Calculated properties

With PBE, we obtain for tetragonal Al2 La1 O6 Y1 (I4̄2m, tetragonal) (+3% isotropic strain within the (001) plane) a lattice strain Δd/d0 of the (001) planes of -2.050 %.
Calculations on stannite-type Cu₂CdSnTe₄ (+2.4% isotropic strain within the (001) plane) with PBEsol yield a lattice strain Δd/d0 of the (001) planes of -3.114 %.
Calculations on tetragonal ordered Hf₀.₈Zr₀.₂N (I4/mmm, tetragonal) (-1% isotropic strain within the (001) plane) with r²SCAN yield a lattice strain Δd/d0 of the (001) planes of 0.451 %.
Calculations on tetragonal ordered MnSe₀.₂₅Te₀.₇₅ (P4mm, tetragonal) (-0.5% isotropic strain within the (001) plane) with rev-vdW-DF2 yield a lattice strain Δd/d0 of the (001) planes of 0.468 %.
With PBEsol, we obtain for tetragonal C1 Si1 (I4̄m2, tetragonal) (+1% isotropic strain within the (001) plane) a lattice strain Δd/d0 of the (001) planes of -0.776 %.
With PBEsol, we obtain for tetragonal K1 Li1 Te1 (P4/nmm, tetragonal) (+1.5% isotropic strain within the (001) plane) a lattice strain Δd/d0 of the (001) planes of -1.338 %.
Calculations on PX-phase PbTiO₃ (+3% isotropic strain within the (001) plane) with PBE yield a lattice strain Δd/d0 of the (001) planes of -1.460 %.
With r²SCAN, we obtain for tetragonal ordered W₀.₅Mo₀.₅O₃ (P4/nmm, tetragonal) (+1% isotropic strain within the (001) plane) a lattice strain Δd/d0 of the (001) planes of -0.994 %.
With PBEsol, we obtain for tetragonal ordered Na₂S₀.₅Se₀.₅ (P4/mmm, tetragonal) (+2% isotropic strain within the (001) plane) a lattice strain Δd/d0 of the (001) planes of -1.220 %.
With PBE, we obtain for CuAu-ordered GaSb₀.₅As₀.₅ (-0.5% isotropic strain within the (001) plane) a lattice strain Δd/d0 of the (001) planes of 0.414 %.
With PBEsol, we obtain for tetragonal As1 Ta1 (I4₁md, tetragonal) (-0.5% isotropic strain within the (001) plane) a lattice strain Δd/d0 of the (001) planes of 0.573 %.
With PBE, we obtain for tetragonal Ge1 Si1 W1 (I4mm, tetragonal) (+0.5% isotropic strain within the (001) plane) a lattice strain Δd/d0 of the (001) planes of -0.208 %.
Calculations on tetragonal ZrO₂ (-0.8% isotropic strain within the (001) plane) with PBEsol yield a lattice strain Δd/d0 of the (001) planes of 0.359 %.
Calculations on Cd2HgS3 (I-4m2) (+2% biaxial strain in the (001) plane) with r²SCAN yield a lattice strain Δd/d0 of the (001) planes of -3.143 %.
With r²SCAN, we obtain for tetragonal Ga1 K1 Se2 (I4̄2d, tetragonal) (+1.6% isotropic strain within the (001) plane) a lattice strain Δd/d0 of the (001) planes of -2.295 %.
Calculations on tetragonal In1 Na1 O1 (P4/mmm, tetragonal) (-0.75% isotropic strain within the (001) plane) with PBE yield a lattice strain Δd/d0 of the (001) planes of 0.134 %.